First-principles data

According to HSEsol, Ba₃UAgS₆ [R-3c] has a largest spin moment on one atom of 1.211 μB.
According to DFT-PBEsol, PrAlH₆(11-20) surface [R-3m] (12.6 Å slab) has a largest spin moment on one atom of 1.846 μB.
According to BLYP, the (101) surface of Nb3IrPt2 [P4/mmm] (8.2 Å film) (remark: doubtful: it includes the strain energy of another functional's geometry) has a surface energy of 1.98 J/m².
According to DFT-PBEsol, the (100) surface of B2NP [P-4m2] (4.3 Å film) (remark: doubtful) has a work function of 5.67 eV.
According to hybrid DFT (HSE06), SrMg₅In₆(010) surface [Cmmm] (7.1 Å slab) has a density of states within about 0.2 eV of the Fermi level of 0.475 states/eV per atom.
According to DFT (LDA), the (100) surface of Ca2Hf3O8 [C2/m] (5.2 Å film) has an ionization energy of 4.48 eV.
According to DFT (LDA), the point defect Sr_Ba in LiBaAs [P-6m2] (1-in-8 replacement) (remark: doubtful: it includes the strain energy of another functional's geometry) has a substitution energy of 0.04 eV.
According to r²SCAN+D3(BJ), the point defect Ir_Pt in 1T-platinum disulfide (1-in-9 replacement) has a lattice constant a of 3.563 Å, a lattice constant c of 4.896 Å, a mean distance from the doped site to its 6 nearest neighbours of 2.365 Å and a change in volume per atom of -4.415 %.
At the rev-vdW-DF2 level, the point defect Fe_Cr in dichromium boride [I4/mcm] (1-in-16 replacement) shows a density of states within about 0.4 eV of the Fermi level of 0.847 states/eV per atom.
At the mBEEF level, Sn₄S₆SeTe [P3m1] shows a density of states within about 0.4 eV of the Fermi level of 0.156 states/eV per atom.
At the optPBE-vdW level, Pd₇Cu₄In(001) surface [P-1] (6.6 Å slab) (remark: doubtful: it includes the strain energy of another functional's geometry) shows a surface energy of 1.43 J/m².
At the HSE06+D3(BJ) level, the point defect S_N (site 2 of 3) in Al₂B₄N₅P [P1] (1-in-15 replacement) shows a calculated widest gap near the Fermi level of 1.849 eV, a calculated gap between filled and empty levels of 0.336 eV, a net spin moment of the cell of 1 μB and a largest spin moment on one atom of 0.240 μB.
At the MACE-MPA-0 (machine-learned potential) level, Se substituting for Si (site 1 of 2) in two-layer pseudowollastonite (CaSiO3) [C2/c] (1 in 6) shows a substitution energy of 7.76 eV.
According to DFT-PBEsol, V₄AlSe₈(001) surface [F-43m] (10.1 Å slab) has a surface energy of 0.35 J/m².
At the rMS-RPBEl level, the neutral point defect V_Ra in RaHfO₃ [Pm-3m] (35-atom cell, chemical potentials of the pure elements) (remark: doubtful: it includes the strain energy of another functional's geometry) shows a formation energy of 8.09 eV.
At the DFT (r2SCAN) level, SrLaO₄(010) surface [Cm] (4.1 Å slab) shows a surface energy of 0.80 J/m².
According to DFT-PBEsol, CeRu₂P₂(100) surface [I4/mmm] (8.0 Å slab) has a density of states within about 0.2 eV of the Fermi level of 1.007 states/eV per atom.
At the PET-OMAD-S (machine-learned potential) level, RhIn2 [Fm-3m] shows a volume of 20.8 Å³ per atom.
At the MS-PBEl level, the point defect Hf_Pt in A15 Nb₃Pt (1-in-8 replacement) shows a density of states within about 0.4 eV of the Fermi level of 0.989 states/eV per atom.
At the PET-OMAD-S (machine-learned potential) level, Pt substituting for Cu in CoNiCuAl2 [P3m1] (1 in 6) shows a substitution energy of -1.08 eV.
At the hybrid DFT (HSE06) level, a (001) slab of ScIrAl₂ (film thickness ~14 Å, plane indexed on the ordered lattice, Si replacing the outermost Al atoms) shows a density of states within about 0.2 eV of the Fermi level of 0.358 states/eV per atom.
At the r²SCAN+D3(BJ)-ATM level, PdNb₂S₆ [C2/m] shows a density of states within about 0.4 eV of the Fermi level of 0.129 states/eV per atom.
At the r²SCAN+D3(BJ) level, Ti₄SbN₂S(11-20) surface [P-6m2] (6.4 Å slab) shows a work function of 3.81 eV.
According to SevenNet-l3i5 (machine-learned potential), Fe₃Si₄ [C2/m] has a bulk modulus of 161 GPa.
According to DFT-PBEsol, the point defect Tl_Sn (next to 1 Ge and 3 Sn) in Sn₅Ge₄Si₃ [Cm] (1-in-15 replacement) has a substitution energy of 0.60 eV.
According to DFT (r2SCAN), the point defect Sc_Au in gold (1-in-27 replacement) has a density of states within about 0.4 eV of the Fermi level of 0.327 states/eV per atom.
At the DFT-PBEsol level, LaO₂(010) surface [Amm2] (3.7 Å slab) shows an ionization energy of 3.77 eV.
According to HISS, Sc₃NiZn₂(100) surface [Cmmm] (11.6 Å slab) (remark: doubtful: it includes the strain energy of another functional's geometry) has a surface energy of 1.33 J/m².
According to DFT (r2SCAN), Sc₆Sn₂O(0001) surface [P-3m1] (10.2 Å slab) has a calculated band gap of 0.00 eV.
At the r²SCAN+rVV10 level, Si substituting for Al in Sr3TaAl2O9 [P-3m1] (1 in 6) shows a substitution energy of -1.12 eV.
According to PBEsol+D3(BJ), the point defect Cd_Mg (3-fold site) in Ca₃Mg₇Zn₄ [C2/m] (1-in-21 replacement) (remark: doubtful: it includes the strain energy of another functional's geometry) has a substitution energy of -0.29 eV.
At the DFT (r2SCAN) level, Mo2RuNi [I4/mmm] shows a volume of 13.7 Å³ per atom.